Calculated properties

With ωB97X-D3(BJ), we obtain for gaseous Si(GeH3)Cl3⁺ (doublet, cation of: trichloro(germyl)silane) a distance between Si and Ge of 2.658 Å, a center–ligand internuclear distance R(Si–Cl) of 1.982 Å, a minimum bond angle θ(Cl–Si–Cl) of 116 °, a largest Cl–Si–Cl bond angle of 117 ° and a chlorine–silicon–germanium angle of 101 °.

Calculations on the first transition state in the aqueous oxidation of the Si-Ge bond of Si(GeH3)(OH)2-GeH3 (a cluster model of SiGe) by H2O2 with HF (3 further explicit waters, etchant at 1 mol/L, its parts already together, multistep oxidation; at this point: Si-O forms and 3 H transfers) with B3LYP-D4/C-PCM yield a Si–Ge(leaving group) distance of 2.394 Å, an imaginary-mode frequency ν<sub>i</sub> (magnitude) of 120 1/cm, a r(Si–O, forming) of 2.148 Å and an entering group–reaction centre–leaving group angle of 86 °.

Calculations on intermediate IM2 in the Si-Ge bond-breaking reaction of OH⁻(aq) with the SiGe model cluster SiH(GeH<sub>3</sub>)F-GeH<sub>3</sub> (3 further explicit waters, etchant at 1 mol/L, associative path; at this point: with the bond broken and a new group on the center) with B3LYP-D4/C-PCM yield a Si–Ge(leaving group) distance of 4.169 Å, a Si-O bond length (entering group) of 1.638 Å and a new bond–leaving group bond angle of 96 °.

With B3LYP-D4/C-PCM, we obtain for the first intermediate in the aqueous oxidation of the Si-Ge bond of SiH(OH)2-GeH3 (a cluster model of SiGe) by H2O2 (3 further explicit waters, etchant at 1 mol/L, multistep oxidation; at this point: adduct) a Si–Ge(leaving group) distance of 2.422 Å.

With B3LYP-D4/C-PCM, we obtain for the third transition state in the aqueous cleavage of the Si-Ge bond of Si(GeH3)(OH)2-GeH3 (a cluster model of SiGe) by OH⁻ with N(CH3)4⁺ (3 further explicit waters, etchant at 1 mol/L, its parts already together, associative path; at this point: H transfer) a Si–Ge(leaving group) distance of 4.167 Å and an imaginary-mode frequency ν<sub>i</sub> (magnitude) of 1422 1/cm.

With B3LYP-D4/C-PCM, we obtain for the third transition state in the aqueous cleavage of the Si-Ge bond of Si(GeH3)(OH)2-GeH3 (a cluster model of SiGe) by HF2⁻ (no further explicit waters, etchant at 1 mol/L, associative path; at this point: 2 H transfers) a Si–Ge(leaving group) distance of 4.184 Å and an imaginary-mode frequency ν<sub>i</sub> (magnitude) of 850 1/cm.

With B3LYP-D4/C-PCM, we obtain for the first intermediate on the reaction profile for Si-Ge bond breaking in water with HF as the etchant (SiGe represented by the SiH<sub>2</sub>F-GeH<sub>3</sub> cluster) (3 further explicit waters, etchant at 1 mol/L, associative path; at this point: adduct) a Si–Ge(leaving group) distance of 2.402 Å.

With B3LYP-D4/C-PCM, we obtain for the first transition state in the aqueous cleavage of the Si-Ge bond of Si(GeH3)(OH)2-GeH3 (a cluster model of SiGe) by two HF (3 further explicit waters, etchant at 1 mol/L, its parts already together, associative path; at this point: Si-F forms) a Si–Ge(leaving group) distance of 2.389 Å, an imaginary-mode frequency ν<sub>i</sub> (magnitude) of 81 1/cm, a r(Si–F, forming) of 2.261 Å and an entering group–reaction centre–leaving group angle of 81 °.

With B3LYP-D4/C-PCM, we obtain for the second intermediate in the aqueous cleavage of the Si-Ge bond of SiH2(OH)-GeH3 (a cluster model of SiGe) by water (3 further explicit waters, in pure water, associative path; at this point: with the bond broken and a new group on the center) a Si–Ge(leaving group) distance of 4.488 Å.

Calculations on the third intermediate in the aqueous cleavage of the Si-Ge bond of SiF3-GeH3 (a cluster model of SiGe) by F⁻ (3 further explicit waters, etchant at 1 mol/L, associative path; at this point: with the bond broken and a new group on the center) with B3LYP-D4/C-PCM yield a Si–Ge(leaving group) distance of 6.088 Å, a Si-O bond length (entering group) of 1.704 Å and a new bond–leaving group bond angle of 3 °.

With B3LYP-D4/C-PCM, we obtain for the second intermediate species formed as HF splits the silicon–germanium bond of SiH<sub>2</sub>F-GeH<sub>3</sub> (a cluster mimicking SiGe) in aqueous solution (3 further explicit waters, etchant at 1 mol/L, associative path; at this point: with the bond broken and a new group on the center) a Si–Ge(leaving group) distance of 3.638 Å.

With B3LYP-D4/C-PCM, we obtain for the intermediate in the aqueous oxidation of the Si-Ge bond of Si(GeH3)2F-GeH3 (a cluster model of SiGe) by peracetic acid (3 further explicit waters, etchant at 1 mol/L, multistep oxidation; at this point: adduct) a Si–Ge(leaving group) distance of 2.408 Å, a Si-O bond length (entering group) of 2.033 Å and a new bond–leaving group bond angle of 82 °.